Simulation summary

Compound	Space group	System	Functional	Remark	Vacuum work function [eV]
(110) MnFe₃PtPd surface	Pmm2, No. 25	4.3 Å thick film	r²SCAN	-	4.57
(112̄0) AgCuZn₂ surface	R3̄m, No. 166	4.1 Å thick film	PBEsol	-	3.98
(100) ScZrIn surface	I4mm, No. 107	4.9 Å thick film	PBEsol	-	3.38
Cu₈Sb	-	slab cut parallel to the (110) plane, thickness ≈ 11 Å	r²SCAN	-	4.61
(110) MoRh₂Al surface	P4/mmm, No. 123	9.9 Å thick film	v2-sregTM	-	4.66
(112̄0) Ir₂CoAl surface	P3m1, No. 156	6.8 Å thick film	LDA	-	4.53
(001) LaPdIn₂ surface	Cmcm, No. 63	14.9 Å thick film	r²SCAN	-	3.93
(0001) WCuAl surface	P3₁12, No. 151	10.6 Å thick film	r2SCAN+SOC	-	4.55
(010) ordered Ta₀.₅Nb₀.₅W₃ surface	Imm2, No. 44	4.5 Å thick film	HSE06	-	4.70
(112̄0) NiPtO₃ surface	R3̄, No. 148	7.7 Å thick film	AM05	not the ground state	6.22
Pt3Ag2	-	(0001) film, about 12 Å thick, with Ru for the outermost Pt	PBEsol	-	5.55
(001) Hf₅TaRu₆ surface	Immm, No. 71	13.6 Å thick film	SG4	-	4.23